Calculated properties

## ordered Ge₀.₁Si₀.₉ (#119)
GGA-PBEsol results
electron effective mass: 0.26 electron masses

## Cd₂MgZnTe₄ (#39)
GGA-PBE results
electron effective mass: 0.09 electron masses

## Li₂Hf₂O₅ (#123)
DFT-LDA results
electron effective mass: 0.52 electron masses

## LaYLu₂O₆ (#6), +1% uniaxial strain along [100]
GGA-PBEsol results
electron effective mass: 0.58 electron masses